Computed values

HSE06 hybrid DFT predicts that PtPdAg₁₄ in Amm2 has a density of states within about 0.4 eV of the Fermi energy of 0.256 states/eV per atom.

HSE06 hybrid DFT predicts that RbAgHgSe₂ in I-4m2 has a lattice parameter a of 6.240 angstrom, a length of lattice vector b of 6.240 angstrom, a unit-cell parameter c of 14.56 angstrom, a mass density of 6.464 g/cm^3, a mean NN distance of 2.951 angstrom and an average distance between Hg and its 8 nearest neighbours of 2.943 angstrom.

OFR2 predicts that TaMo in I4/mmm has a density of states within about 0.4 eV of the Fermi energy of 0.673 states/eV per atom.

HSE06 hybrid DFT gives RbWCl₆(11-20) surface in R-3m (slab thickness = 14.2 Å) a calculated VBM–CBM gap of 0.00 eV.

HSE06 hybrid DFT predicts that HfNbAg(100) surface in P4/nmm (slab thickness = 8.5 Å) has a density of states within about 0.2 eV of the Fermi energy of 0.635 states/eV per atom.

DFT (PBEsol) gives Sb substituting for Hg in MgHgZnS3 in C2 (1 in 5) (remark: doubtful: it relaxed to a cell whose proportions differ from the given one's by over 8%) a substitutional energy of 1.72 eV.

r²SCAN+rVV10 predicts that a neutral interstitial Li atom in CsFeCl₄ (cesium tetrachloroferrate(III)) in Pnma (24-site supercell, all Δμ = 0 relative to the elemental phases) (remark: doubtful: it includes the strain energy of another functional's geometry) has an energy of formation of -2.23 eV.

LAK gives Mg-site Ta (site 1 of 2) in Mg₂SiO₄ (magnesium orthosilicate) in P-3m1 (1 in every 8 substituted) (remark: doubtful: it includes the strain energy of another functional's geometry) a substitutional energy of 4.42 eV.

HISS+SOC gives the (100) surface of ScBiS3 in P21/m (18.3 Å film) an E_vac − E_VBM of 7.60 eV.

HSE06 hybrid DFT gives LaSb (lanthanum antimonide) in P4/mmm (remark: doubtful) a density of states within about 0.2 eV of the Fermi energy of 0.341 states/eV per atom and an average band velocity magnitude at EF of 4.181 10⁵ m/s.

HSE06 hybrid DFT predicts that Y3As2PO12 in C222 (remark: doubtful: the cell and its end members may not have kept one structure) has an excess enthalpy over a mechanical mixture of P6222 YPO₄ and P6222 YAsO₄ of 1.946 meV/atom.

r²SCAN-L predicts that IrCu2 in P-3m1 has a density of states within about 0.2 eV of the Fermi energy of 0.702 states/eV per atom and an average band velocity magnitude at EF of 4.156 10⁵ m/s.

r2SCAN meta-GGA gives Se-site Bi (next to 3 In and 1 Mg) in MgMnIn₄Se₈ in R3m (1 in every 16 substituted) (remark: not the ground state) a substitutional energy of 2.61 eV.

r2SCAN meta-GGA predicts that Se-site Sn (next to 1 Ti and 2 Zr) in ZrTiSe₄ in P2/m (1 in every 16 substituted) has a density of states within about 0.4 eV of the Fermi energy of 0.491 states/eV per atom.

r2SCAN meta-GGA gives Cs₃RbLi₂Sb₂ in Pm an optical transition energy (median) of 3.151 eV and an excess enthalpy over a mechanical mixture of Cmcm Cs₂LiSb and Cmcm Rb₂LiSb of 2.58 meV/atom.

DFT (PBEsol) gives Chevrel phase CaMo₆Se₈ a density of states within about 0.4 eV of the Fermi energy of 0.443 states/eV per atom.